Calculations on Cd3BiClI2 (space group Pm) with r²SCAN yield a heat of formation of -0.63 eV/atom.
Calculations on ReLaSi$_2$ (space group Cmcm) (on the lattice of LaMnSi2) with r²SCAN yield an average DOS within approximately ±0.2 eV of the Fermi level of 0.521 states/eV per atom.
With MN15-L, we obtain for Zn$_2$Cd$_2$CaSe$_5$ (space group R3m) a calculated E$_g$^dir of 1.382 eV.
With PET-OMat-S (machine-learned potential), we obtain for SnPb$_2$STe$_2$ (space group Cm) a cell volume per atom of 31.8 Å3/atom.